TiMoSe$_{4}$ (space group No. 187), -0.75% [0001] uniaxial strain; PBE+D3(BJ); volume 20.2 Å³ per atom
L11 PdPt (space group No. 166); MACE-MPA-0 (machine-learned potential); volume 15.5 Å³ per atom
TaSn$_{3}$Se$_{8}$ (space group No. 10), +0.5% (010) biaxial strain; PBE+D3(BJ); volume 25.3 Å³ per atom
Mg$_{6}$ZnS$_{7}$ (space group No. 166), -2% [0001] uniaxial strain; PBEsol; volume 16.9 Å³ per atom